Calculated properties

thermal ALD of ScSi on Sc/Si-terminated ScSi(010) (axes c < a < b) from ScCl$_3$, then SiH$_2$Cl$_2$, doses: 10 Pa for 2 s then 100 Pa for 10 s, with 5 s purges by a mean-field microkinetic model on r2SCAN+rVV10//rev-vdW-DF2 (worse than guessing on published processes) (remark: this model missed its lab check; the model has no silicide that is richer in Si; saturation is unsure, as dense layers rebuild the surface; no growth of ScSi; that may be false, as this functional puts deposition too far uphill) => net Sc GPC at 100 °C 0.00 atoms/nm², net Sc GPC at 200 °C 0.00 atoms/nm², net Sc GPC at 300 °C 0.00 atoms/nm², net Sc GPC at 400 °C 0.00 atoms/nm²
cubic RuSi in Pm$\bar{3}$m, cubic, Ir in solid solution, Δμ$_i$ ≤ 0 and vacancy E$_f$ ≥ 0 as the only bounds on the rich limits, no limits from other compounds by optB86b-vdW on r2SCAN geometries (remark: the same calculation in r2SCAN missed its lab check; this route is in doubt) => equilibrium E$_a$ for Ru-vacancy-assisted diffusion from the ground-state site, Ru-rich 4.96 eV, Q (V_Si mechanism, equilibrium, Ru-rich, from the most stable site) 3.86 eV, Q (V_Ru mechanism, equilibrium, Si-rich, from the most stable site) 4.36 eV, equilibrium E$_a$ for Si-vacancy-assisted diffusion from the ground-state site, Si-rich 5.66 eV
polar Pca2_1 Hf$_{0.5}$Zr$_{0.5}$O$_2$(001) slab between the (110) faces of two molybdenum electrodes shorted together, 8 cation planes thick, ordered alloy, bcc Mo strained to fit the film, abrupt single-domain model, polarization counted from cubic fluorite, with Hf in place of all the outermost cations at its top interface, at the bottom electrode by PBEsol on r2SCAN+rVV10 geometries (remark: the same calculation in r2SCAN+rVV10 missed its lab check; includes any change in the interface's bonding) => n-type SBH difference between polarization states (away from minus toward the electrode) -0.06 eV
(110)-oriented MgF$_2$ surface, ligand transfer F* + SiCl(CH3)3 → Cl* + SiF(CH3)3, which hands Cl to a top Mg atom (originally bonded to 5 F), periodic surface cell, 1.58 nm² in area by HSE06-D3(BJ)//r2SCAN+rVV10 (remark: r2SCAN+rVV10 missed its lab check on barriers) => E(TS) − E(adsorbed state) 0.99 eV, transition state energy with respect to the separated reactants -0.10 eV, E$_{TS}$ − E$_{products}$(ads) 0.64 eV
post-reactive complex for NbH$_3$F$_2$ + SiH$_4$ → NbH$_4$F + SiH$_3$F (ligand exchange, gas phase), singlet spin state by PW6B95-D3(BJ)//ωB97X-D3(BJ) (remark: not checked against measurements) => H(298 K) − ΣH(free reactants, 298 K) -2.4 kJ mol⁻¹
OH on Rh(211) with 1.7 hfac nm⁻² preadsorbed, 1.78 nm² cell, hfac: hexafluoroacetylacetonate by optB88-vdW//rev-vdW-DF2 (remark: the same calculation in rev-vdW-DF2 missed its lab check on clean surfaces; the layer has a lower arrangement that the search missed; the search may have missed a lower arrangement of the layer; the clean surface's cell may differ in width) => adsorption energy penalty vs. the clean surface (positive = weaker binding) -0.03 eV
cubic ordered Mg$_{0.125}$Zn$_{0.875}$Se in F$\bar{4}$3m, cubic, ruthenium replacing magnesium, alloy with ordered site occupancies by r2SCAN meta-GGA (remark: the spin is unsure) => number of unpaired electrons in the +2 charge state 0.0, number of unpaired electrons in the +1 charge state 1, number of unpaired electrons in the -1 charge state 3, local magnetic moment on the Ru atom in charge state +1, within its PAW sphere 0.69 μ_B, local magnetic moment on the Ru atom in charge state -1, within its PAW sphere 2.22 μ_B
zinc-blende SZn, zinc divacancy, charge -2, atom: S with 3 Zn at 2.25 to 2.28 Å, 2.2 Å from the defect by HSE06 ΔSCF on r2SCAN geometries (remark: such values missed their lab check, which had only other elements) => S 2p BE shift vs. pristine crystal -1.72 eV
amorphous indium zinc oxide with an atomic In:Zn ratio of 1:3, Zn atom (bonded to 4 O; 2.36 Å from the defect) at interstitial H (charge -1; as a hydroxyl; nearest metals Zn at 2.2 Å, Zn at 2.4 Å, Zn at 2.5 Å, Zn at 2.5 Å and Zn at 2.6 Å) by r2SCAN meta-GGA (remark: such values missed their lab check; a learned potential made the glass; it may ionize in a larger cell; metals trap two of the electrons, and in HSE06 such forms are almost never as stable as charge +1) => nuclear quadrupole coupling constant C_Q of ⁶⁷Zn 19.2 MHz, electric-field-gradient (EFG) asymmetry η 0.56
gas-phase oxidative addition Cu(hfac) + CH3CH2I → Cu(C2H5)(hfac)I, hfac: hexafluoroacetylacetonate by ωB97M-V//ωB97X-D3(BJ) (remark: this method missed its lab check on activation energies; backside and radical paths weren't searched) => H(TS) − H(separated reactants) at 298 K on the singlet (S = 0) surface -30.3 kJ mol⁻¹
reaction Si2H6* → 2 SiH3* on Si-terminated tetragonal MoSi2(112) precovered with 2.4 (CH3)3CN per nm², slab area 1.65 × 10⁻¹⁴ cm² per cell by optB88-vdW//rev-vdW-DF2 (remark: the same calculation in rev-vdW-DF2 missed its lab check on clean surfaces' barriers) => intrinsic activation energy of the surface step, from the adsorbed reactant 1.39 eV, reverse activation barrier from the separately adsorbed products 2.04 eV, transition-state energy relative to the gas-phase reactant 0.93 eV
the gas-phase abstraction WOF4 + SiCl3 → WOF3 + SiCl3F by PBE0-D3(BJ)//ωB97X-D3(BJ) (remark: the same calculation in ωB97M-V missed its lab check on transition metals' reaction enthalpies; strong spin-orbit coupling is left out) => molar reaction enthalpy Δ$_r$H at T = 298 K -92.2 kJ mol⁻¹
clean, distorted cubic TaN(100) surface, C atom (bonded to 3 H and N; one of 4 alike) of intact adsorbed Zr(NEtMe)4, surface coverage 0.65 nm⁻² by r2SCAN on r2SCAN+rVV10 geometries (remark: the thin slab distorts; the surface is metastable, as it has a lower form; the hole is probably overscreened in this small cell) => q$_{Bader}$(C) with the core hole (hole charge included) -0.83 e, adsorbate's uptake of Bader electrons in response to core ionisation (overstates the charge transfer) 0.58
HfO2 in Pca21, La on Hf's site, charge +2, spin 3/2, about C1 symmetry, nucleus: Hf with 7 O at 2.01 to 2.21 Å, 2.19 Å from the atom with the most spin by DD-PBE0 on HSE06 geometries (remark: a lower, rearranged state exists; the ground state is unsure; the defect's images may have set the spin's place; the electron may be partly the host's own; the isotropic part lacks core polarization) => ¹⁷⁷Hf Fermi contact hyperfine interaction -10.0 MHz, axial part (A∥ − A$_{iso}$)/2 of the ¹⁷⁷Hf hyperfine tensor -0.24 MHz
hexagonal La$_2$O$_3$, complex formed by fluorine replacing oxygen and nitrogen replacing oxygen, charge -1, spin 1/2, on the O site with 6 La at a mean 2.73 Å and the O site with 4 La at a mean 2.39 Å, about Cs symmetry, nucleus: La with 7 O at 2.31 to 2.77 Å, 3.96 Å from the atom with the most spin by r2SCAN on HSE06 geometries (remark: this charge is never the stable one; the defect's images may have set the spin's place) => net unpaired spin inside the atomic Voronoi polyhedron 0.008 electrons
CH$_3$CHOH* dissociation to CH$_3$COH* + H* at the (111) surface of platinum by harmonic transition-state theory on optB88-vdW//rev-vdW-DF2 (remark: the same calculation in rev-vdW-DF2 missed its lab check on barriers) => log10(k$_1$/s⁻¹), forward step, T = 200 °C 8.4, log10(k$_1$/s⁻¹), forward step, T = 300 °C 9.2, log10(k$_1$/s⁻¹), forward step, T = 400 °C 9.7, log10 of the reverse rate coefficient in s⁻¹ per surface site at 300 °C, for unit coverages of the reacting species 4.9
amorphous gallium zinc oxide with an atomic Ga:Zn ratio of 5:1, O atom (bonded to 2 Ga and 1 Zn; 3.14 Å from the defect) at interstitial H (charge -1; as H on metal; nearest metals Ga at 1.6 Å, Ga at 1.7 Å, Ga at 2.8 Å, Ga at 3.0 Å and Ga at 3.1 Å) by r2SCAN meta-GGA (remark: such values missed their lab check; a learned potential made the glass; usually not the lowest form at this charge) => C_Q(¹⁷O) 6.16 MHz, electric-field-gradient (EFG) asymmetry η 0.23
(Be, Ge)-codoped w-GaN with Be on 16.7% and Ge on 16.7% of cation sites, zero pressure, single Ga$_{32}$Be$_8$Ge$_8$N$_{48}$ SQS realization, uniform (no nucleation or domain walls) switching through the layered hexagonal structure by r2SCAN meta-GGA (remark: the same calculation in r2SCAN+rVV10 missed its lab check; real films switch at far lower fields) => intrinsic coercive field from max. dE/dP along the path, forward switching 38.5 MV/cm, intrinsic switching field from the maximum slope of the energy path, backward 39.1 MV/cm
amorphous InGaZnO4, Zn atom (bonded to 4 O; 3.87 Å from the defect) at an O vacancy holding two H (charge 0; as one H on metal and a hydroxyl; the missing O was bonded to 3 In; nearest metals In at 2.0 Å, In at 2.2 Å, In at 2.3 Å, Zn at 3.0 Å and In at 3.2 Å) by HSE06 on r2SCAN geometries (remark: such values missed their lab check; a learned potential made the glass; includes a lasting rearrangement of the glass) => nuclear quadrupole coupling constant C_Q of ⁶⁷Zn 30.9 MHz
three-coordinated Ge defect (2 × Ge, 1 × O neighbors) near the interface of Ge(001) with GeO$_2$, 0.9 Å into the Ge from interface 1, total charge 0, reaction: among the atoms of Ge-H + HCl, a step that breaks Ge-H and O-H and forms Ge-Cl and H-H by r2SCAN + harmonic transition-state theory (remark: one path at one site in one model; a more direct path may be much lower; the products have a lower arrangement; only H's modes are counted; no tunnelling; not checked against measurements) => hydrogen/deuterium rate ratio of the back reaction at 125 °C 1.7, hydrogen/deuterium rate ratio of the back reaction at 400 °C 1.7
single V adatom supported on a WS$_2$ monolayer sheet by DFT (PBEsol) (remark: the same calculation in r2SCAN+rVV10 missed its lab check on metal adatoms; a closer site of lower spin may have been missed) => energy change on adsorbing an isolated atom on the surface (negative if bound) -2.494 eV
tetragonal NW$_2$ in I4$_1$/amd, tetragonal, manganese replacing nitrogen by r2SCAN meta-GGA (remark: not checked against measurements; the host's order may not be its lowest; the ideal crystal is unstable in this method) => solution energy of Mn relative to bulk Mn and N$_2$ 5.20 eV
Ta2AlC in P63/mmc, Li migration by the vacancy mechanism, on Al's site, paired with a vacancy of Al by RPBE on r2SCAN geometries (remark: the same calculation in r2SCAN missed its lab check) => activation energy of diffusion at a fixed vacancy concentration 0.92 eV
aqueous Si–Si bond cleavage in SiH(SiH$_3$)F-SiH$_3$ (a cluster model of silicon) by H2O with the assistance of NH$_3$, 3 added explicit waters, c(etchant) = 1 mol/L, along the associative path by DLPNO-CCSD(T)/CBS//B3LYP-D4 plus ωB97M-V/SMD solvation (remark: this method missed its lab check) => relative Gibbs energy of the pre-reactive complex (25 °C, separated reactants as zero) 30.1 kJ mol⁻¹, Gibbs free energy of the first transition state (Si-O bond formation and H transfer) relative to the separated reactants at 25 °C 39.7 kJ mol⁻¹, Gibbs free energy change for forming the intermediate adduct from the separated reactants at 25 °C 31.3 kJ mol⁻¹, free-energy change at 25 °C on going from the separated reactants to the second transition state (in which Si–Si breaks and H is transferred) 59.6 kJ mol⁻¹, Gibbs energy ΔG of the post-reactive complex relative to the reactants at infinite separation (25 °C) -80.6 kJ mol⁻¹